Computed values

With r2SCAN, against HSE06's band edges, we obtain for a substitutional N impurity at the O site in X2-Y<sub>2</sub>SiO<sub>5</sub> [C2/c] a defect donor level below the conduction band edge of 4.83 eV, a min(E<sub>T</sub> − E<sub>V</sub>, E<sub>C</sub> − E<sub>T</sub>) for the deepest defect level of 2.62 eV, an acceptor ionization energy of 2.62 eV, a classical capture barrier of 1.29 eV and an acceptor-related emission peak energy of 2.59 eV.
With r2SCAN+rVV10, against HSE06's band edges, we obtain for interstitial Ni in Bi4As2Se3 [P-3m1] a defect donor level below the conduction band edge of 0.23 eV and a min(E<sub>T</sub> − E<sub>V</sub>, E<sub>C</sub> − E<sub>T</sub>) for the deepest defect level of 0.23 eV.
Calculations on K on Ca's site in Ca3Ti2O7 [Cmc21] with r2SCAN, against HSE06's band edges yield a defect donor level below the conduction band edge of 2.90 eV, an acceptor ionization energy of 1.17 eV and a min(E<sub>T</sub> − E<sub>V</sub>, E<sub>C</sub> − E<sub>T</sub>) for the deepest defect level of 1.17 eV.
With r2SCAN+rVV10, against HSE06's band edges, we obtain for a substitutional Hg impurity at the Al site in tetragonal AgCd<sub>2</sub>AlTe<sub>4</sub> [I-42m] a defect donor level below the conduction band edge of 1.73 eV, an acceptor ionization energy of 0.13 eV and a min(E<sub>T</sub> − E<sub>V</sub>, E<sub>C</sub> − E<sub>T</sub>) for the deepest defect level of 0.13 eV.